First-principles data

bare C54-TiSi2(001), Hf atom (bonded to 4 N, and to 2 Si of the surface) of intact adsorbed Hf(NEtMe)4, coverage 0.64 per nm²; r2SCAN on r2SCAN+rVV10 geometries (remark: the thin slab distorts; the surface is metastable, as it has a lower form); Hf Bader charge (ground state) 2.22 e; Hf Bader charge (core-hole state, incl. hole charge) 1.97 e; ΔN$_{Bader}$ of the adsorbate (core-hole state minus ground state, overestimates charge transfer) 1.00
rutile GeO2 (P42/mnm), N on O's site next to N on O's site, in its lowest form at each charge; DD-r2SCAN (remark: not checked against measurements); relaxation volume of the defect with charge 0 4.3 Å^3
fluorinated α-Al2O3(0001), with 10.2 F per nm², reaction Al* + 3 F* + N2H4(g) → Al vacancy + AlF3(N2H4)(g) at a top Al atom (originally bonded to 3 F and 3 O), in a rebuilt form of the surface, 1.37 nm² cell; RPBE//r2SCAN+rVV10 (remark: not checked against measurements; the surface has many rebuilt forms, and lower ones may exist); ΔE$_{rxn}$ per atom removed (overall reaction) 1.32 eV
In$_{2}$O$_{3}$ in the amorphous phase, O atom (bonded to 5 In at 2.22 to 2.52 Å), sample 6, generated by quenching, no defect introduced; HSE06 on r2SCAN geometries (remark: such values missed their lab check; a learned potential made the glass); ¹⁷O NMR quadrupolar coupling parameter C_Q -2.93 MHz
InGaZnO4 (R3m) with Y on 11.1% of the Zn sites (1.4×10²¹ cm⁻³), crystal with Ga and Zn in separate layers, periodic array of neutral dopants, at the undoped r2SCAN lattice, no spin-orbit coupling; HSE06 on r2SCAN geometries (remark: this method missed its lab check); E$_{F}$ − E$_{V}$ 4.376 eV; absorption-edge blueshift 1.394 eV; optical effective mass of the conduction electrons 0.446 mₑ; bare free-carrier plasmon energy 2.05 eV
amorphous InGaZnO4 of low density (5.53 g/cm³), In atom (neighbours O at 2.12, 2.14, 2.16, 2.17 and 2.32 Å; nearest metal Zn at 3.07 Å; 5.14 Å from the defect) at an O vacancy with one H 2.6 Å away (charge 0; as H on metal; the missing O was bonded to 4 In; the metals nearest to the vacant site are In at 2.1 Å, In at 2.2 Å, In at 2.6 Å, In at 2.7 Å and Ga at 3.6 Å); r2SCAN (remark: a learned potential made the glass; this form is never the stable one in HSE06); site-projected s spin magnetisation (PAW sphere) 0.000 electrons; on-site p spin magnetisation within the PAW radius 0.000 electrons; d-projected spin population within the atomic PAW sphere 0.000 electrons
γ-InSe (R3m) with 2 at.% of the In sublattice occupied by Cd (3.4×10^20 cm^-3), bulk van der Waals crystal, ordered neutral dopants on the site next to 3 Se and 1 In in the layer's upper half along z, lattice fixed at undoped-host r2SCAN+rVV10 values, 3m site, without spin-orbit coupling; r2SCAN on r2SCAN+rVV10 geometries (remark: the same calculation in HSE06 missed its lab check; another form is close in energy, and other methods may prefer it); absorption-edge blueshift 0.446 eV; optical effective mass of holes m*$_{opt}$ 0.496 mₑ; bare free-carrier plasmon energy 0.972 eV
diffusion of the pair of substitutional Cu and a vacancy on Si sites along the (114)[1-10] symmetric tilt grain boundary in C11b MoSi2; r2SCAN (remark: not checked against measurements); [1-10] migration barrier 1.69 eV; [22-1] migration barrier 3.89 eV; migration barrier along the easiest direction, referenced to bulk 1.10 eV; migration barrier in the easiest direction minus the bulk's, plus the segregation energy -2.66 eV
periclase (MgO), N dopant on an O site adjacent to a B dopant on a Mg site (NO–BMg), charge +1, spin 1/2, about Cs symmetry, nucleus: O with 6 Mg at 2.08 to 2.18 Å, 2.93 Å from the atom with the most spin, mean of 2 alike; HSE06 (remark: this charge is never the stable one); smallest-magnitude principal value of the ¹⁷O hyperfine tensor -0.05 MHz; principal component of A(¹⁷O) with the second-largest magnitude -0.07 MHz; principal component of A(¹⁷O) with the largest absolute value -23.6 MHz; core-polarization contribution to the ¹⁷O isotropic hyperfine coupling constant 6.43 MHz
amorphous Ga-Zn oxide (Ga:Zn = 1:5), Zn atom (bonded to 4 O at 1.92 to 2.07 Å) (the higher in coupling of 2 such), defect-free, quenched sample 5; HSE06 on r2SCAN geometries (remark: such values missed their lab check; a learned potential made the glass); C_Q (e²qQ/h) of ⁶⁷Zn 32.5 MHz
fluorinated monoclinic ZrO2(-111), with 18.0 F per nm², reaction ZrBr* + F* + HBr(g) → ZrBr2* + HF(g) at a top Zr atom (originally bonded to 6 F; already out on the surface, 6.4 Å from its lattice site), in a rebuilt form of the surface, 1.33 nm² cell; HSE06-D3(BJ)//r2SCAN+rVV10 (remark: not checked against measurements; the surface has many rebuilt forms, and lower ones may exist; the surface is metastable, as it has a lower form); reaction energy of ligand uptake 0.11 eV
the reaction SiHCl3* → SiHCl2* + Cl* on Si-terminated CoSi2(111) precovered with 1.3 iPr-amd per nm², 1.49 nm² cell, iPr-amd: N,N'-diisopropylacetamidinate; r2SCAN+rVV10//rev-vdW-DF2 (remark: not checked against measurements); surface reaction energy ΔE, each adsorbate in its own cell -1.27 eV